Computed values

| crystal | space group | case | functional | remark | result |
|---|---|---|---|---|---|
| aminated monoclinic HfO₂(001) with 3.8 bridging NH₂ and 3.8 bridging OH per nm² | - | band of the Hf-N stretch of NH2 bonded to two Hf (one mode per cell) at the reacting site after the step N-H* + MoO2Cl2 → N-MoO2Cl* + HCl, simulation cell of 1.1 nm² | rev-vdW-DF2 | not checked against measurements; the product may have lower forms; less sure, as it couples to atoms that were held | IR intensity per cell with the field normal to the surface 0.9 km/mol |
| tungsten carbide W₂C | #162 | interstitial Pt atom (Ptᵢ) | optB86b-vdW on r²SCAN geometries | not checked against measurements | Pt defect formation energy (reference: elemental bulk Pt) 4.32 eV |
| the reaction COOH* → CO2* + H* on Rh(211) precovered with 5.6 CO per nm² | - | 1.07 nm² cell | rev-vdW-DF2 | this method missed its lab check on clean surfaces' barriers; the barrier may be too high, as the path starts above the reactants' lowest state | intrinsic activation energy of the surface step, from the adsorbed reactant 0.97 eV; reverse barrier height, Eb,rev, from products at infinite separation on the surface 0.88 eV |
| intermediate of the gas-phase reaction Ru(cyclo[CHCHCHCHN])(EtCp) + Si(NH2)4 → Ru(cyclo[CHCHCHCHN])(NH2) + Si(NH2)3(cyclo[C(CH2CH3)CHCHCHCH]) | - | singlet, with both the old and the new bonds; second reactant: a molecular model of an amino group; surface modeled: silicon nitride | ωB97X-D3(BJ) | - | d(Ru–C) for the bond broken by the reaction 2.19 Å; bond order (Mayer) of the Ru–C bond broken on going from reactants to products 1.17; d(Si–N) for the bond broken by the reaction 1.94 Å; bond order (Mayer) of the Si–N bond broken on going from reactants to products 0.79; Ru–N distance (bond formed in the reaction) 2.06 Å; bond order (Mayer) of the Ru–N bond formed on going from reactants to products 0.63 |